First-principles data

Crystal	System	Functional	Remark	Infrared intensity I_⊥ (per cell, field perpendicular to the surface plane) [km/mol]
α-cristobalite SiO2(101) with 4.9 NH2 per nm²	band of the antisymmetric Hf-Cl stretch of Cl bonded to Hf (mixed with the symmetric Hf-N stretch of NH2 bonded to Hf and Si; one mode per cell) at the reacting site after the step N-H* + HfCl4 → N-HfCl3* + HCl, 1.6 nm² cell	rev-vdW-DF2	not checked against measurements; one of several forms of this termination; the product may have lower forms; less sure, as it couples to atoms that were held	11